Simulation summary

compound, space group, case, functional, remark, defect formation energy [eV]
Pb3ZrTi2O9, Cmm2, "neutral Zr-on-Ti antisite, 30-atom cell, from the pure elements", DFT (LDA), doubtful: it includes the strain energy of another functional's geometry, -0.91
baddeleyite-type hafnia, -, "neutral oxygen vacancy (VO) (3-fold site), hafnium-rich, 24 atoms/cell", r²SCAN+D3(BJ), doubtful: it includes the strain energy of another functional's geometry, 1.20
Li2LuIn, Fm-3m, "neutral Lu vacancy, 32-atom cell, from the pure elements", optB88-vdW, -, 0.21
titanium tungsten carbide Ti3WC2, Ima2, "neutral antisite titanium on the tungsten sublattice (TiW), 24-atom supercell, elemental reference states", r²SCAN+SOC, doubtful: it includes the strain energy of another functional's geometry, -1.05
Sn4S7Se, Pm, "neutral Sn vacancy (site 3 of 4), 24-atom cell, from the pure elements", PBE+D3(BJ), -, 4.21
In3 N1 P1 Sb1, P3m1, "neutral antisite phosphorus on the antimony sublattice (PSb), 24-atom supercell, elemental reference states", SCAN, doubtful: it includes the strain energy of another functional's geometry, -0.71
ordered WS0.25Se1.75, P3m1, "neutral selenium vacancy (VSe) (site 4 of 7), 36-atom supercell, elemental reference states", optB88-vdW, doubtful: it includes the strain energy of another functional's geometry, 2.63
3C-silicon carbide, -, "neutral lithium interstitial (Li(i)), silicon-rich, 32 atoms/cell", DFT-PBE, doubtful: it includes the strain energy of another functional's geometry, 2.38
ordered InP0.5Sb0.5, P-4m2, "neutral phosphorus vacancy (VP), 32-atom supercell, elemental reference states", PBE+D3(BJ), doubtful: it includes the strain energy of another functional's geometry, 1.81
copper tantalum oxide CuTaO3, Cmcm, "neutral oxygen vacancy (VO) (3-fold site), 30-atom supercell, elemental reference states", MACE-MPA-0 (machine-learned potential), -, 4.21
Al1 As6 Ga6 Sb1, P1, "neutral gallium vacancy (VGa) (site 2 of 6), 28-atom supercell, elemental reference states", DFT-PBE, doubtful: it includes the strain energy of another functional's geometry, 2.83
hafnium nitride, P6_3/mmc, "neutral nitrogen vacancy (VN), hafnium-rich, 36 atoms/cell", SevenNet-0 (machine-learned potential), -, -0.21